First-principles data

According to r2SCAN, potassium actinium tantalum oxide (KAc₂TaO₆) (C2/m) has an electron mass (along b) of 0.90 m_e, an electron mass (at 19° from a) of 3.0 m_e and an electron mass (at 19° from the normal to the ab plane) of 9.1 m_e.

According to r2SCAN+rVV10, In₂MgSe₂S₂ (R3̄m) has an electron mass (in the ab plane) of 0.16 m_e and an electron mass (along c) of 0.23 m_e.

At the r2SCAN+U level, KUSiO5 (C2/c) shows an electron mass (at 3° from c) of 2.4 m_e, an electron mass (along b) of 8.3 m_e and an electron mass (at 3° from the normal to the bc plane) of 15 m_e.

According to r2SCAN+rVV10, HgSb₂S₄ (C2/m) has an electron mass (along b) of 0.31 m_e, an electron mass (normal to the ab plane) of 0.34 m_e and an electron mass (along a) of 0.74 m_e.

According to r2SCAN+rVV10, ZnGaAlTe2Se2 (C2) has an electron mass (along a) of 0.30 m_e, an electron mass (normal to the ab plane) of 0.38 m_e and an electron mass (along b) of 0.40 m_e.

At the r2SCAN+U+rVV10 level, manganese gallium chloride (Mn₃Ga₂Cl₈) (C2/m) shows an electron mass (at 2° from the normal to the ab plane) of 3.9 m_e, an electron mass (at 2° from a) of 7.5 m_e and an electron mass (along b) of 16 m_e.

At the r2SCAN level, In₂AgS₃Cl (R3̄m) shows an electron mass (in the ab plane) of 0.17 m_e and an electron mass (along c) of 0.29 m_e.

According to r2SCAN, HgGe(PO4)2 (C2/m) has an electron mass (along [101]) of 0.38 m_e, an electron mass (along b) of 0.64 m_e and an electron mass (at 4° from [10−1]) of 0.67 m_e.